With HSE, we obtain for a neutral Se antisite on the S site (site 6 of 7) in ordered Cd0.875Hg0.125S0.875Se0.125 (R3m, no. 160) (48-atom cell, from the pure elements) (remark: doubtful: it includes the strain energy of another functional's geometry) a ΔE_f of 0.07 eV.

With PET-OMat-S+D3(BJ) (machine-learned potential), we obtain for a neutral As antisite on the P site (site 1 of 6) in ordered Ga0.375Al0.625P0.75As0.25 (Pm, no. 6) (32-atom cell, from the pure elements) a ΔE_f of 0.33 eV.

With GGA-PBEsol, we obtain for a neutral Ag antisite on the Hf site in HfCo4Ag (F-43m, no. 216) (24-atom cell, from the pure elements) a ΔE_f of 3.02 eV.

With optPBE-vdW, we obtain for a neutral In monovacancy (9-fold site) in PtIn5 (I4/mcm, no. 140) (24-atom cell, Pt-rich) (remark: doubtful: it includes the strain energy of another functional's geometry) a ΔE_f of 0.00 eV.

Calculations on a neutral S monovacancy in ordered ZnS0.4Se0.2Te0.4 (I-4m2, no. 119) (30-atom cell, from the pure elements) with vdW-DF2 (remark: doubtful: it includes the strain energy of another functional's geometry) yield a ΔE_f of 2.80 eV.

Calculations on a neutral Pd monovacancy (site 2 of 3) in Pd5In6 (C2/m, no. 12) (33-atom cell, Pd-rich) with PET-MAD-S 1.6 (machine-learned potential) yield a ΔE_f of 1.12 eV.

With r²SCAN, we obtain for a neutral Ta-on-Ti antisite (site 2 of 2) in Ti2Nb3Ta2C7 (Cm) (42-atom cell, from the pure elements) a ΔE_f of 0.68 eV.

Calculations on a neutral Sn antisite on the Se site (site 2 of 2) in La4SnSbSe2 (P2/m, no. 10) (32-atom cell, from the pure elements) with r²SCAN yield a ΔE_f of 2.88 eV.